Simulation summary

Formula & Symmetry & System & Theory & Remark & Result \\
\hline
NiCuSb₂(10-10) surface & P-3m1, trigonal & slab thickness = 10.5 Å & r²SCAN & - & average nearest-neighbor distance 2.529 angstrom; distance between the top and bottom atomic planes of the slab 9.062 angstrom; shortest interatomic distance 2.480 angstrom \\
GaIn₆P₇ & R3m, rhombohedral & - & PBE+D3(BJ) & - & calculated widest DOS gap near the Fermi level E_F 0.568 eV; calculated gap between the highest occupied and lowest unoccupied levels 0.568 eV \\
TiPd₂Zn & P4/mmm, tetragonal & - & MACE-MPA-0 (machine-learned potential) & - & enthalpy of formation -0.58 eV per atom \\
Cd₂ZnS₂Se & I-4m2, tetragonal & - & vdW-DF-cx & doubtful: it includes the strain energy of another functional's geometry & enthalpy of formation -0.67 eV per atom \\